As measured, bulk Sb2Te3 (R-3m) has a band gap of 0.3 eV (300 K).
Q: What does HSE06 give for a two-dimensional crystal of rhombohedral antimony tritelluride (R-3m) (N = 3 layers)?
A: The calculated band gap E<sub>g</sub> is 0.43 eV.

Task: estimate the PBEsol result for tetragonal CuBi<sub>2</sub> (I4/mcm).
Answer: lowest zone-center optical phonon frequency (negative if imaginary) 12.22 1/cm

Task: estimate the LAK result for a two-dimensional crystal of Bi<sub>3</sub>Sb<sub>3</sub>Se<sub>8</sub>S.
Answer: electron effective mass m* 0.15 m_0

Q: What does PBE give for N substituting for O (next to 1 Zr) in tetragonal PZT 50/50 (P4mm) (1-in-24 replacement) (remark: doubtful: the moment doesn't fit the electron count, so bands are partly filled on this k-mesh)?
A: The total spin moment m<sub>s</sub> of the cell is 0.704 μB and the maximum local spin moment is 0.357 μB.